Calculated properties

| crystal | case | theory | result |
|---|---|---|---|
| Sc-doped tetragonal (P42/nmc) ZrO2 with Sc on 6.25% of cation sites and compensating vacancies on 1.56% of O sites | -3% biaxial strain relative to the polar phase's (001) plane, lowest-energy orientation for this phase, one Zr30Sc2O63 SQS cell | r2SCAN+rVV10 | ECN(Sc) 6.1; mean Sc bond length 2.125 Å; ECN(Zr) 6.7; mean Zr bond length 2.141 Å; ECN(O) 3.4; mean O bond length 2.141 Å |
| antipolar orthorhombic Pbca HfO2 with a scandium cation fraction of 6.25% and a compensating oxygen-vacancy concentration of 1.56% of O sites | -3% biaxial strain relative to the polar phase's (001) plane, lowest-energy orientation for this phase, one Hf30Sc2O63 SQS cell | r2SCAN+rVV10 | ECN(Sc) 6.3; mean Sc bond length 2.132 Å; ECN(Hf) 6.8; mean Hf bond length 2.122 Å; ECN(O) 3.4; mean O bond length 2.121 Å |